First-principles data

1. the reaction HCHO* → HCO* + H* on Ru(10-11): optB88-vdW//rev-vdW-DF2 (remark: the same calculation in rev-vdW-DF2 missed its lab check) activation energy from the adsorbed reactant 0.15 eV, Ea,app (from the gas-phase reactant) -1.70 eV
2. low-density a-InGaZnO4 (ρ = 5.53 g/cm³), O atom (bonded to 1 In, 1 Ga and 1 Zn; 3.59 Å from the defect) at an O vacancy (charge +2; the missing O was bonded to 1 In, 1 Ga and 1 Zn; nearest metals Ga at 1.8 Å, Zn at 1.8 Å, In at 2.2 Å, Zn at 2.8 Å and Zn at 3.3 Å): r2SCAN meta-GGA (remark: such values missed their lab check; a learned potential made the glass) ¹⁷O quadrupolar coupling constant C_Q -5.17 MHz, electric-field-gradient (EFG) asymmetry η 0.82
3. amorphous gallium-zinc oxide (1:5 Ga:Zn), Zn atom (bonded to 4 O; 3.80 Å from the defect) at interstitial H (charge -1; as H on metal; nearest metals Zn at 1.6 Å, Zn at 1.7 Å, Zn at 3.2 Å, Zn at 3.2 Å and Zn at 3.2 Å): r2SCAN meta-GGA (remark: not checked against measurements; a learned potential made the glass; usually not the lowest form at this charge; without the cell's charged background, about 0.2 eV higher per unit of positive charge; with the core hole its sign may differ) Zn 1s BE shift (initial state only) vs. mean Zn BE of the defect-free film -0.53 eV, initial-state Zn 1s core-level shift (CLS) from the same atom's binding energy in the pristine structure -0.24 eV
4. NH2-functionalized α-cristobalite SiO2(101) (4.9 groups/nm²), surface N atom (bonded to H and Si, and to Si of the adsorbate; level with the adsorbate-free surface's top heavy atom) beside the adsorbed product of the step N-H* + SiMe3(NMe2) → N-SiMe3* + HNMe2, surface concentration Γ = 0.61 nm⁻²: r2SCAN on r2SCAN+rVV10 geometries (remark: one of several forms of this termination; the surface is metastable, as it has a lower form; the product may have lower forms) N Bader charge (ground state) -2.00 e, QTAIM charge of N in the presence of the core hole, including the hole's charge -1.57 e
5. amorphous indium-zinc oxide (1:3 In:Zn), In atom (neighbours O at 2.07, 2.09, 2.16, 2.21 and 2.34 Å; nearest metal Zn at 3.21 Å; 2.28 Å from the defect) at an O vacancy (charge +1; the missing O was bonded to 2 In and 2 Zn; nearest metals In at 1.8 Å, In at 2.3 Å, Zn at 2.5 Å, Zn at 2.9 Å and Zn at 2.9 Å): LAK on r2SCAN geometries (remark: not checked against measurements; a learned potential made the glass; it may ionize in a larger cell; the isotropic part lacks core polarization; this form is never the stable one in HSE06) isotropic hyperfine constant A_iso of ¹¹⁵In 356 MHz, smallest-magnitude principal value of the ¹¹⁵In hyperfine tensor 344 MHz, intermediate-magnitude principal value of the ¹¹⁵In hyperfine tensor 347 MHz, ¹¹⁵In A-tensor principal value (largest by absolute value) 378 MHz
6. amorphous HfO2 with 6.7 OH per nm², reaction O-H* + Hf(MeCp)2Me(OMe) → O-Hf(MeCp)2(OMe)* + CH4 (Hf(MeCp)2Me(OMe) = methoxo(methyl)bis(methylcyclopentadienyl)hafnium), 1.19 nm² cell, gas at 10 Pa: transition-state theory on optB88-vdW//r2SCAN+rVV10 (remark: r2SCAN+rVV10 missed its lab check on sticking probabilities; a lower path may exist; one patch of a glass that a learned potential made; with estimated vibrations) log10 of the net rate per site in s⁻¹ at 150 °C, ignoring competing reactions -0.9, log10 of the net rate per site in s⁻¹ at 250 °C, ignoring competing reactions 1.1, log10 of the net rate per site in s⁻¹ at 350 °C, ignoring competing reactions 0.6, log10 of the net rate per site in s⁻¹ at 450 °C, ignoring competing reactions -0.2
7. loss of one Cl atom from adsorbed RhCl2 to the Rh(211) surface, leaving RhCl* and Cl*, at a CO precoverage of 5.6 per nm², lateral cell area: 1.07 nm²: optB88-vdW//rev-vdW-DF2 (remark: this method puts whole depositions too far uphill) reaction energy with each species adsorbed separately 0.10 eV
8. a free-standing (-101) film of 8 cation layers cut from monoclinic (P21/c) ZrO2, with 1 H2O taken up on each face per 35 Å² cell: LDA on r2SCAN+rVV10 geometries (remark: not checked against measurements; sensitive to the arrangement of H) absolute vacuum-level difference between the two surfaces 0.00 eV
9. B3 AlP, substitutional oxygen impurity at the phosphorus site: DD-RSH-CAM (remark: this method missed its lab check on levels) spectral width of the emission at T = 300 K (h⁺ capture, initial q = 0) 0.41 eV
10. Si-H cleavage reaction between F⁻(aq) and the Si(GeH3)(SiH3)(OH)-H cluster model of SiGe, 3 additional explicit water molecules, 1 M etchant, associative mechanism: ωB97M-V/C-PCM//B3LYP-D4 (remark: this method missed its lab check) activation free energy at 25 °C (largest rise from the reactants or any earlier minimum) 75.1 kJ/mol, log10 of the per-bond transition state theory rate in s⁻¹ at 25 °C in 1 M etchant -0.4
11. NTi, vacancy-assisted diffusion of substitutional tungsten on titanium sites, path: the lowest for long-range travel: DFT (PBEsol) (remark: not checked against measurements) diffusion energy barrier 4.69 eV
12. Hf5Si3 [P6_3/mcm], geometry optimized at the r²SCAN level: r2SCAN meta-GGA ρλ along the a axis at constant λ 29.6 ×10⁻¹⁶ Ω m², product of bulk resistivity and electron mean free path for current along c, with constant mean free path 16.6 ×10⁻¹⁶ Ω m², resistivity scaling figure of merit ρλ (constant-λ approximation, from orientation-averaged σ) 23.5 ×10⁻¹⁶ Ω m²
13. the reaction CCHCHCO* + O* → CCCHCO* + OH* on W(110): harmonic transition-state theory on r2SCAN+rVV10//rev-vdW-DF2 (remark: the same calculation in rev-vdW-DF2 missed its lab check on barriers; the barrier may be too low, as DFT didn't follow the whole path) log10 of the forward rate constant in s⁻¹ at 200 °C, per site at unit coverages -10.3, log10 of the forward rate constant in s⁻¹ at 300 °C, per site at unit coverages -6.2, log10 of the forward rate constant in s⁻¹ at 400 °C, per site at unit coverages -3.2, log10 of the reverse rate coefficient in s⁻¹ per surface site at 300 °C, for unit coverages of the reacting species 5.1
14. Si, zinc interstitial defect, charge state +1, 1 unpaired electron, free-carrier scattering neglected, defect concentration 1 × 10²⁰ cm⁻³: r2SCAN + T-matrix and Boltzmann transport (remark: this method missed its lab check on dopants that give free carriers; leaves out scattering by the defect's spin or reorientation) mean phonon relaxation rate due to defect scattering at 1 THz 0.22 ns⁻¹, mean phonon relaxation rate due to defect scattering at 1.5 THz 1.9 ns⁻¹, mean phonon relaxation rate due to defect scattering at 2 THz 18 ns⁻¹, mean phonon relaxation rate due to defect scattering at 3 THz 160 ns⁻¹, mean phonon relaxation rate due to defect scattering at 4 THz 88 ns⁻¹, mean phonon relaxation rate due to defect scattering at 6 THz 110 ns⁻¹
15. Ga vacancy near the interface of Al2O3 on GaN(0001), 3.4 Å into the GaN from interface 1 (Ga-face (0001) GaN against Al2O3), site bonded to 4 N: HISS (remark: one site in one model; the defect moves or rebonds away from this site; includes a wider rearrangement of the stack; the same calculation in HSE06 missed its lab check) disproportionation energy U_eff for 2 D^q → D^(q+1) + D^(q−1), q = 0 0.73 eV
16. amorphous Si3N4 with surface densities of 4.3 NH2 and 4.3 NH per nm², inhibitor layer of isopropanol (bound by iPrOH → C3H7O* + H*, opening a bond of the surface), slab cell with a surface area of 1.16 nm²: HSE06-D3(BJ)//r2SCAN+rVV10 (remark: r2SCAN+rVV10 missed its lab check on layers' densities and losses; one patch of a glass that a learned potential made; sensitive to the site; the slab has a lower form; this layer may not form) mean reaction energy of the molecules added between 0 and 0.9 per nm² -1.83 eV